DFT results

With r²SCAN, we obtain for triclinic ordered In0.25Ga1.75O3 (P-1, No. 2) a frequency of the strongest Raman-active phonon of 191 1/cm, a % of total integrated Raman intensity in the dominant peak of 18, a scattering efficiency of the most intense Raman band of 27 ×10⁻⁹ per cm per sr, a sum of the scattering efficiencies of all Raman lines of 150 ×10⁻⁹ per cm per sr and a mean ε∞ of 3.81.

With r2SCAN+rVV10 and r2SCAN, we obtain for monoclinic AsSeS (P21, No. 4) a frequency of the strongest Raman-active phonon of 240 1/cm, a % of total integrated Raman intensity in the dominant peak of 22, a scattering efficiency of the most intense Raman band of 8000 ×10⁻⁹ per cm per sr, a sum of the scattering efficiencies of all Raman lines of 36000 ×10⁻⁹ per cm per sr and a mean ε∞ of 6.71.

With r²SCAN, we obtain for trigonal RbGeIO6 (P312, No. 149) a frequency of the strongest Raman-active phonon of 704 1/cm, a % of total integrated Raman intensity in the dominant peak of 84, a scattering efficiency of the most intense Raman band of 360 ×10⁻⁹ per cm per sr, a sum of the scattering efficiencies of all Raman lines of 440 ×10⁻⁹ per cm per sr and a mean ε∞ of 2.87.

With r²SCAN, we obtain for Sr2BN2F (Pnma) a frequency of the strongest Raman-active phonon of 1072 1/cm, a % of total integrated Raman intensity in the dominant peak of 26, a scattering efficiency of the most intense Raman band of 96 ×10⁻⁹ per cm per sr, a sum of the scattering efficiencies of all Raman lines of 360 ×10⁻⁹ per cm per sr and a mean ε∞ of 3.38.

Calculations on cubic TiRhAs (F-43m, No. 216) with r²SCAN yield a frequency of the strongest Raman-active phonon of 254 1/cm, a % of total integrated Raman intensity in the dominant peak of 96, a scattering efficiency of the most intense Raman band of 7500 ×10⁻⁹ per cm per sr, a sum of the scattering efficiencies of all Raman lines of 7900 ×10⁻⁹ per cm per sr and a mean ε∞ of 16.96.

With r²SCAN, we obtain for rhombohedral La3BiO6 (R-3, No. 148) a frequency of the strongest Raman-active phonon of 292 1/cm, a % of total integrated Raman intensity in the dominant peak of 17, a scattering efficiency of the most intense Raman band of 190 ×10⁻⁹ per cm per sr, a sum of the scattering efficiencies of all Raman lines of 1100 ×10⁻⁹ per cm per sr and a mean ε∞ of 4.50.

Calculations on orthorhombic Ca3Ga4O9 (Cmm2, No. 35) with r²SCAN yield a frequency of the strongest Raman-active phonon of 701 1/cm, a % of total integrated Raman intensity in the dominant peak of 6, a scattering efficiency of the most intense Raman band of 13 ×10⁻⁹ per cm per sr, a sum of the scattering efficiencies of all Raman lines of 220 ×10⁻⁹ per cm per sr and a mean ε∞ of 3.28.

With r²SCAN, we obtain for wurtzite-stannite copper zinc silicon selenide a frequency of the strongest Raman-active phonon of 215 1/cm, a % of total integrated Raman intensity in the dominant peak of 29, a scattering efficiency of the most intense Raman band of 2900 ×10⁻⁹ per cm per sr, a sum of the scattering efficiencies of all Raman lines of 9800 ×10⁻⁹ per cm per sr and a mean ε∞ of 8.01.

With r²SCAN, we obtain for hexagonal SrZnOSe (P63mc, No. 186) a frequency of the strongest Raman-active phonon of 167 1/cm, a % of total integrated Raman intensity in the dominant peak of 26, a scattering efficiency of the most intense Raman band of 80 ×10⁻⁹ per cm per sr, a sum of the scattering efficiencies of all Raman lines of 300 ×10⁻⁹ per cm per sr and a mean ε∞ of 4.80.

Calculations on calcium-ferrite-type CaGa2O4 (Pnma, No. 62) with r²SCAN yield a frequency of the strongest Raman-active phonon of 636 1/cm, a % of total integrated Raman intensity in the dominant peak of 25, a scattering efficiency of the most intense Raman band of 21 ×10⁻⁹ per cm per sr, a sum of the scattering efficiencies of all Raman lines of 83 ×10⁻⁹ per cm per sr and a mean ε∞ of 3.96.

With r2SCAN+rVV10 and r2SCAN, we obtain for monoclinic lithium guanidinate (P21/c, No. 14) a frequency of the strongest Raman-active phonon of 3162 1/cm, a % of total integrated Raman intensity in the dominant peak of 20, a scattering efficiency of the most intense Raman band of 130 ×10⁻⁹ per cm per sr, a sum of the scattering efficiencies of all Raman lines of 680 ×10⁻⁹ per cm per sr and a mean ε∞ of 2.82.

Calculations on tetragonal CuGa5S8 (P-42m, No. 111) with r²SCAN yield a frequency of the strongest Raman-active phonon of 392 1/cm, a % of total integrated Raman intensity in the dominant peak of 24, a scattering efficiency of the most intense Raman band of 1300 ×10⁻⁹ per cm per sr, a sum of the scattering efficiencies of all Raman lines of 5400 ×10⁻⁹ per cm per sr and a mean ε∞ of 6.15.